First-principles data

- Hf2NaN3 in P-3m1, #164, -0.5% biaxial strain parallel to (0001): r2SCAN average volume per atom 12.5 Å3/atom
- zincblende BeS in F-43m, #216, uniaxial strain ε = +1% along [110]: r2SCAN+D3(BJ) average volume per atom 14.4 Å3/atom
- TiTeSe2S2 in P-1, #2: r2SCAN+D3(BJ) average volume per atom 23.5 Å3/atom
- Ti5Te in Cmmm, at 8 GPa: PBEsol average volume per atom 16.0 Å3/atom